DFT results

With HSE06 hybrid DFT, we obtain for an Er substitutional on Ti (ErTi) in Pb<sub>2</sub>ZrTiO<sub>6</sub> [R3m, #160] (remark: this charge state isn't settled) a distance from the Er atom to its nearest neighbour, O (charge 0) of 2.15 Å, a displacement of the Er atom from the lattice site (charge 0) of 0.09 Å, a distance from the Er atom to its nearest neighbour, O (charge -1) of 2.14 Å and a displacement of the Er atom from the lattice site (charge -1) of 0.03 Å.